Simulation summary

r²SCAN predicts that tetragonal C2Nb3 (P4/mbm) has an average DOS within approximately ±0.4 eV of the Fermi level of 0.429 states/eV per atom.
HSE gives CaHg2 (C2/m) (remark: doubtful) an average DOS within approximately ±0.4 eV of the Fermi level of 0.397 states/eV per atom.
HSE predicts that tetragonal GaIn4La6Zn (I4/mmm) has an average DOS within approximately ±0.4 eV of the Fermi level of 0.506 states/eV per atom, a largest normal-mode wavenumber at the simulation cell's Brillouin-zone center of 157.3 cm^-1 and a ΔH_mix relative to La3ZnIn2 (P4/mmm) and La3GaIn2 (P4/mmm) of -9.257 meV atom⁻¹.
WC gives monoclinic Au5Nb (P2/m) an average DOS within approximately ±0.4 eV of the Fermi level of 0.771 states/eV per atom.
HSE predicts that monoclinic As3SbSc6Se2 (C2) has an average DOS within approximately ±0.4 eV of the Fermi level of 0.287 states/eV per atom.
TPSS predicts that tetragonal AlIr2SiSr2 (P4mm) has an average DOS within approximately ±0.4 eV of the Fermi level of 0.487 states/eV per atom.
HSE predicts that orthorhombic NiPdV8 (Cmmm) has an average DOS within approximately ±0.4 eV of the Fermi level of 0.861 states/eV per atom and a largest normal-mode wavenumber at the simulation cell's Brillouin-zone center of 329.5 cm^-1.
HSE predicts that 1T-PdTe2 has an average DOS within approximately ±0.4 eV of the Fermi level of 0.379 states/eV per atom.